Calculated properties

According to r²SCAN, rhombohedral Mn3Fe2 [No. 166] has an optical dielectric constant (real part, 633 nm) of -6.6 and an imaginary part of the dielectric constant at a wavelength of 633 nm of 16.